Calculated properties

wurtzite GaN (P63mc), As on N's site next to F on N's site, charge +1, spin 1/2, about C1 symmetry, nucleus: Ga with 4 N at 1.93 to 1.95 Å, 5.1 Å from the atom with the most spin / DD-PBE0 on HSE06 geometries (remark: this charge is never the stable one) / e²qQ/h for ⁶⁹Ga: -5.56 MHz / net spin within the atom's Voronoi cell: 0.008 electrons
beta-Ga2O3 (#12), Cl_{O}–Fe_{Ga} pair, charge +1, spin 5/2, on the O site with 3 Ga at a mean 1.91 Å and the Ga site with 6 O at a mean 2.00 Å, about C1 symmetry, nucleus: Ga with 4 O at 1.83 to 1.86 Å, 3.38 Å from the atom with the most spin / DD-PBE0 on HSE06 geometries / e²qQ/h for ⁶⁹Ga: -15.1 MHz / net spin within the atom's Voronoi cell: 0.006 electrons